formula; symmetry; case; functional; remark; isotropic component of the aluminum-27 hyperfine interaction [MHz]; ²⁷Al dipolar hyperfine coupling b (A∥ = a_iso + 2b) [MHz]
wurtzite AlN; P63mc; O on N's site next to Zn on Al's site, charge +1, spin 1/2, about Cs symmetry, nucleus: Al with 4 N at 1.87 to 1.91 Å, 1.91 Å from the atom with the most spin, mean of 2 alike; DD-PBE0 on HSE06 geometries; the isotropic part lacks core polarization; -21.7; 0.82
α-Al2O3; -; complex of substitutional Hf on the Al site and an O vacancy, charge -2, spin 1/2, about C1 symmetry, nucleus: Al with 3 O at 1.78 to 1.88 Å, 2.57 Å from the atom with the most spin; DD-PBE0 on HSE06 geometries; the isotropic part lacks core polarization; 101; 5.64
GaN; -; complex of substitutional Al on the Ga site and substitutional Be on the Ga site, charge 0, spin 1/2, about Cs symmetry, nucleus: Al with 4 N at 1.88 to 1.90 Å, part of the defect, 1.89 Å from the atom with the most spin; PBEsol on HSE06 geometries; the isotropic part lacks core polarization; -19.8; 0.75
bixbyite Y2O3; -; complex of substitutional Al on the Y site and substitutional Si on the Y site, charge 0, spin 1/2, on the Y site with 6 O at a mean 2.28 Å and the Y site with 6 O at a mean 2.28 Å, about C1 symmetry, nucleus: Al with 5 O at 1.84 to 2.08 Å, part of the defect, 5.55 Å from the atom with the most spin; DD-PBE0 on HSE06 geometries; "this charge is never the stable one; the isotropic part lacks core polarization"; 1.64; 0.07